compound & space group & method & result \\
\hline
tetragonal AgCuCdSiSe$_{4}$ & I$\bar{4}$ & DFT-r2SCAN & mean on-site interatomic force constant (IFC) for Ag 53 N/m; mean on-site interatomic force constant (IFC) for Cu 61 N/m; mean on-site interatomic force constant (IFC) for Cd 73 N/m; mean on-site interatomic force constant (IFC) for Si 217 N/m; mean on-site interatomic force constant (IFC) for Se 135 N/m \\
monoclinic Mg$_{2}$ZnS$_{3}$ & Cc & DFT-r2SCAN & mean on-site interatomic force constant (IFC) for Mg 116 N/m; mean on-site interatomic force constant (IFC) for Zn 105 N/m; mean on-site interatomic force constant (IFC) for S 136 N/m \\
trigonal KLiHfF$_{6}$ & P$\bar{3}$1c & DFT-r2SCAN & mean on-site interatomic force constant (IFC) for K 41 N/m; mean on-site interatomic force constant (IFC) for Li 50 N/m; mean on-site interatomic force constant (IFC) for Hf 526 N/m; mean on-site interatomic force constant (IFC) for F 121 N/m \\
cubic AuIn$_{5}$S$_{8}$ & F$\bar{4}$3m & DFT-r2SCAN & mean on-site interatomic force constant (IFC) for Au 31 N/m; mean on-site interatomic force constant (IFC) for In 122 N/m; mean on-site interatomic force constant (IFC) for S 120 N/m \\
monoclinic CsAs$_{3}$O$_{8}$ & C2/c & DFT-r2SCAN & mean on-site interatomic force constant (IFC) for Cs 25 N/m; mean on-site interatomic force constant (IFC) for As 640 N/m; mean on-site interatomic force constant (IFC) for O 283 N/m \\
trigonal CaCu$_{2}$S$_{2}$ & P$\bar{3}$m1 & DFT-r2SCAN & mean on-site interatomic force constant (IFC) for Ca 93 N/m; mean on-site interatomic force constant (IFC) for Cu 41 N/m; mean on-site interatomic force constant (IFC) for S 123 N/m \\
trigonal CaMg$_{2}$SbAs & P3m1 & r2SCAN+rVV10 & mean on-site interatomic force constant (IFC) for Ca 60 N/m; mean on-site interatomic force constant (IFC) for Mg 82 N/m; mean on-site interatomic force constant (IFC) for Sb 113 N/m; mean on-site interatomic force constant (IFC) for As 96 N/m \\
orthorhombic BiSeCl & Pnma & r2SCAN+rVV10 & mean on-site interatomic force constant (IFC) for Bi 97 N/m; mean on-site interatomic force constant (IFC) for Se 107 N/m; mean on-site interatomic force constant (IFC) for Cl 49 N/m \\
tetradymite-type Bi2Te2Se & R-3m & r2SCAN+rVV10 & mean on-site interatomic force constant (IFC) for Bi 79 N/m; mean on-site interatomic force constant (IFC) for Te 78 N/m; mean on-site interatomic force constant (IFC) for Se 58 N/m \\
orthorhombic Ag$_{2}$BiAlS$_{4}$ & Pmn2$_{1}$ & DFT-r2SCAN & mean on-site interatomic force constant (IFC) for Ag 42 N/m; mean on-site interatomic force constant (IFC) for Bi 114 N/m; mean on-site interatomic force constant (IFC) for Al 197 N/m; mean on-site interatomic force constant (IFC) for S 122 N/m \\
Ba4Co3NbO12 & P1 & r2SCAN+U & mean on-site interatomic force constant (IFC) for Ba 106 N/m; mean on-site interatomic force constant (IFC) for Co 472 N/m; mean on-site interatomic force constant (IFC) for Nb 430 N/m; mean on-site interatomic force constant (IFC) for O 185 N/m \\
monoclinic Cu$_{2}$Ru$_{3}$O$_{8}$ & C2/m & DFT-r2SCAN & mean on-site interatomic force constant (IFC) for Cu 144 N/m; mean on-site interatomic force constant (IFC) for Ru 492 N/m; mean on-site interatomic force constant (IFC) for O 215 N/m \\
orthorhombic HgZn$_{3}$Se$_{4}$ & Pmn2$_{1}$ & r2SCAN+rVV10 & mean on-site interatomic force constant (IFC) for Hg 75 N/m; mean on-site interatomic force constant (IFC) for Zn 99 N/m; mean on-site interatomic force constant (IFC) for Se 135 N/m \\
rhombohedral InSnSbSe & R3m & r2SCAN+rVV10 & mean on-site interatomic force constant (IFC) for In 90 N/m; mean on-site interatomic force constant (IFC) for Sn 82 N/m; mean on-site interatomic force constant (IFC) for Sb 110 N/m; mean on-site interatomic force constant (IFC) for Se 72 N/m \\
monoclinic BaRuCl$_{6}$ & C2/c & r2SCAN+rVV10 & mean on-site interatomic force constant (IFC) for Ba 65 N/m; mean on-site interatomic force constant (IFC) for Ru 306 N/m; mean on-site interatomic force constant (IFC) for Cl 87 N/m \\
orthorhombic Rb$_{2}$MgH$_{4}$ & Pnma & DFT-r2SCAN & mean on-site interatomic force constant (IFC) for Rb 25 N/m; mean on-site interatomic force constant (IFC) for Mg 139 N/m; mean on-site interatomic force constant (IFC) for H 43 N/m \\